crystal  space group  functional  remark  highest optical phonon frequency at Γ [cm⁻¹]
MgScIrPt  F-43m  GGA-PBEsol  without LO-TO splitting  311